DFT results

Cu3Ti2Ta2O12 [Pn-3], gap: own, wavelength: 193, period: 100, width: 30, height: 150 by r²SCAN with the gap of r²SCANh, with independent particles → film's refractive index n at 193 nm 2.19, film's extinction coefficient k at 193 nm 1.09
CaRe4B4 [P4_2/n], gap: HSE06, wavelength: 193, period: 100, width: 30, height: 150 by r²SCAN, with independent particles → film's refractive index n at 193 nm 1.96, film's extinction coefficient k at 193 nm 2.09
Fe3ScO6 [Ia-3], gap: HSE06, wavelength: 193, period: 100, width: 30, height: 150 by r²SCAN with the gap of HSE06, with independent particles → film's refractive index n at 193 nm 2.28, film's extinction coefficient k at 193 nm 1.08
Pd5Au2O8 [P-1], gap: own, wavelength: 193, period: 100, width: 30, height: 150 by r²SCAN with the gap of VASP's r²SCAN, with independent particles → film's refractive index n at 193 nm 1.92, film's extinction coefficient k at 193 nm 1.63
GaSeCl [Pnnm], gap: HSE06, wavelength: 193, period: 100, width: 30, height: 150 by r²SCAN with the gap of HSE06, with independent particles → film's refractive index n at 193 nm 2.38, film's extinction coefficient k at 193 nm 1.19
Mg5ZrTa2N8 [P-1], gap: G0W0, wavelength: 193, period: 100, width: 30, height: 150 by r²SCAN with the gap of G0W0 from r²SCAN, with independent particles → film's refractive index n at 193 nm 2.23, film's extinction coefficient k at 193 nm 1.27